Crystal & Symmetry & Method & Result \\
\hline
tetragonal Ca$_{4}$ZnO$_{5}$ & #79 & rigid-ion Morse (force field) & bulk modulus 119 GPa \\
triclinic CuAgHgGeSe$_{3}$Te & #1 & r2SCAN+SOC & density of states within about 0.4 eV of the Fermi level 0.110 states/eV per atom \\
V6SiAs & Pm-3 & r2SCAN & formation energy -0.5 eV/atom \\
tetragonal TaCoRh$_{2}$ & #123 & MACE-MPA-0 (machine-learned potential) & shear modulus (Hill average) 136.5 GPa; Young's modulus (Hill average) 350.4 GPa; elastic constant C11 397.0 GPa; elastic constant C12 189.1 GPa; elastic constant C13 209.1 GPa; elastic constant C33 428.0 GPa \\